At the DFT-r2SCAN level, an In atom (bonded to 5 O; 3.99 Å from the defect) at interstitial H (charge +1; as a hydroxyl; nearest metals Ga at 2.4 Å, Zn at 2.4 Å, Zn at 2.5 Å, Zn at 2.8 Å and Ga at 2.9 Å) in amorphous InGaZnO4 (remark: not checked against measurements; a learned potential made the glass; without the cell's charged background, about 0.2 eV higher per unit of positive charge; with the core hole its sign may differ) shows an In 1s binding energy shift in the initial-state approximation, relative to the In mean in the pristine film of -0.17 eV and an In 1s binding energy shift without final-state effects, relative to the same atom in the absence of the defect of -0.02 eV.